First-principles data

With PBEsol, we obtain for In2Zn (Cmmm, no. 65) an electronic DOS in a window of about ±0.2 eV centered on the Fermi energy of 0.417 states/eV per atom, an intraband plasma frequency ωp (isotropic average) of 10.40 eV and a direction-averaged ρλ of 6.826 10⁻¹⁶ Ω m².